With PBEsol, we obtain for B3As2Sb [P3m1] a volume of 15.1 Å³/atom.